DFT results

1. InGa₃O₆ (P1̄): HSE06 with spin-orbit coupling where it matters, at 300 K m*_DOS,e (HSE06) 0.26 m_e
2. IrPtBe₂ (Fm3̄m): r2SCAN net spin moment 0.00 Bohr magnetons per atom
3. cubic ZnS(111)A on top of rhombohedral SbI₃(0001): r2SCAN+rVV10 minimum distance across the interface d_min 2.32 angstrom
4. ZrTaSi (Fmmm): r2SCAN ρ 9.56 g/cm3, decomposition energy (negative if stable) 71 meV per atom, atomization energy per atom 6.82 eV atom⁻¹, total density of states (TDOS) at EF 0.51 per eV per atom